r²SCAN predicts that MoSi2-type OsAl$_2$ has a volume per atom of 13.8 A^3/atom.